According to HSE06, Si self-diffusion along the Σ5 (001) twist grain boundary in diamond-cubic Si (charge 0) (remark: not checked against measurements) has an activation energy for Si vacancy migration along [310] of 2.02 eV, an activation energy for Si vacancy migration along [-130] of 2.02 eV, a diffusion barrier of the Si self-interstitial along [310] of 1.04 eV and a diffusion barrier of the Si self-interstitial along [-130] of 1.26 eV.